Q: What does SevenNet-l3i5 (machine-learned potential) give for Sc₂GeSe (R3̄m)?
A: The lowest optical phonon at the zone centre (negative if imaginary) is 108.3 cm⁻¹.

Q: What does LDA give for Pt₂PdSrO₆ (Cmmm)?
A: The theoretical band gap is 0.00 eV.

Q: What does GGA-PBEsol give for Cs2PtI2Br2 (Pmm2)?
A: The bulk modulus is 9 GPa.

Q: What does HSE06+D3(BJ) give for V3S2 (I4/mmm) (remark: doubtful: it relaxed to a cell whose proportions differ from the given one's by over 8%)?
A: The lowest optical phonon at the zone centre (negative if imaginary) is 125.3 cm⁻¹.

Q: What does r²SCAN give for CrPb₂O₄ (I4/mmm)?
A: The density of states within about 0.2 eV of the Fermi level is 0.372 states/eV per atom, the spin polarisation near the Fermi level is 99.77 % and the largest spin moment on one atom is 1.950 μB.

Q: What does SevenNet-l3i5 (machine-learned potential) give for ordered Rb₂Te₀.₅Se₀.₅S₂ (Cm)?
A: The shear modulus (Hill average) is 2.84 GPa, the Young's modulus (Hill average) is 7.79 GPa, the Poisson's ratio (Hill average) is 0.371, the longitudinal speed of sound in a polycrystal is 2.048 km/s, the transverse speed of sound in a polycrystal is 0.928 km/s and the elastic Debye temperature is 96.14 K.

Q: What does revTPSS give for AlCuCo₂ (Fm3̄m) (on the lattice of Rh2CuAl)?
A: The net magnetic moment is 0.51 μB per atom.

Q: What does HSE06+D3 give for HP1-SiS₂ (+2.4% uniaxial strain along [010], other dimensions held)?
A: The lowest optical phonon at the zone centre (negative if imaginary) is 75.25 cm⁻¹.

Q: What does LDA (VWN) give for Al₅InAsSb₅ (P3m1) (at 6 GPa)?
A: The theoretical band gap is 0.67 eV.

Q: What does SevenNet-0 (machine-learned potential) give for ordered Sr₀.₅Ca₀.₅LaPt₄ (C2/m) (remark: doubtful: it relaxed to a cell whose proportions differ from the given one's by over 8%)?
A: The formation energy is -0.81 eV per atom.

Q: What does r2SCAN+D3(BJ)-ATM give for BiZrLaO₆ (P312) (on the lattice of LaZrSbO6)?
A: The theoretical band gap is 2.71 eV.

Task: estimate the r²SCAN result for CuRhYMg (F4̄3m).
Answer: resistivity at 300 K 27.1 μΩ cm

Task: estimate the GGA-PBEsol result for ordered InP₀.₂₅As₀.₂₅Sb₀.₅ (Pmm2) (at 3 GPa).
Answer: lowest optical phonon at the zone centre (negative if imaginary) 24.79 cm⁻¹

Task: estimate the rVV10 result for IBrCl₂ (P1̄).
Answer: volume 31.4 Å³ per atom

Q: What does MS-B86bl give for CuFe₂Ca₃O₆ (C2/m) (remark: doubtful: it includes the strain energy of another functional's geometry)?
A: The energy of mixing from CaCuO2 and CaFeO2 in the P4/mmm structure is -44.81 meV/atom.

Task: estimate the GGA-PBEsol result for wurtzite-derived Mg₂PN₃ (-1% biaxial strain in the (100) plane).
Answer: energy relative to the unstrained cell 1.871 meV/atom and mean in-plane stress, positive in tension -2.769 GPa